Computed values

With ωB97M-V/SMD//B3LYP-D4, we obtain for the first transition state in the aqueous cleavage of the Si-F bond of Si(OH)3-F by acid hydrolysis with H3O⁺ (4 further explicit waters, etchant at 1 mol/L, associative path; at this point: Si-O forms) a Si-F Wiberg bond order (bond to the leaving group) of 0.61, an intrinsic atomic orbital charge on the central Si of 2.00 e, an intrinsic atomic orbital charge on the leaving F of -0.60 e and a Si-O Wiberg bond order (forming bond) of 0.12.